Calculated properties

At the PBE+U level, intermetallic EuNb6Cd2Sn4 (P6/mmm) shows a largest single-site spin moment (m_max) of 6.710 Bohr magnetons.

At the PBE level, HfTiO4 (Pmn21) (+1.12% shear strain between [001] and [010]) shows an electron effective mass m* of 1.09 m_0.